Within MS-B86bl, MoRu6Co (Cmm2) (+1.6% uniaxial strain along [010]) is found to have a theoretical Eg of 0.00 eV.
Within WC, RbTlSc2S4 (P-6m2) is found to have a theoretical Eg of 1.35 eV.